{"formula": "Ba4NiFe3O12", "sg": "R-3m", "xc": "HSE06", "theoretical bandgap energy [eV]": 0.0}
{"formula": "monoclinic Ba2SiZn", "sg": "P2_1/m", "xc": "r²SCAN", "principal EFG component V_zz at the Zn site [×10²¹ V/m²]": 11.9, "η of the EFG at Zn": 0.04, "abs(C_Q) for Zn [MHz]": 35.2, "frequency of the uppermost Zn NQR line [MHz]": 10.5, "principal EFG component V_zz at the Si site [×10²¹ V/m²]": -1.28, "η of the EFG at Si": 0.29}
{"formula": "Cs(O2)4", "sg": "Immm", "xc": "r2SCAN+rVV10", "energy above the convex hull [meV atom⁻¹]": 0.0, "cohesive energy E_c [eV atom⁻¹]": 3.04, "density [g/cm³]": 3.21}
{"formula": "monoclinic GaPtSr2", "sg": "P2_1/m", "xc": "r²SCAN", "formation energy per atom [eV atom⁻¹]": -0.7}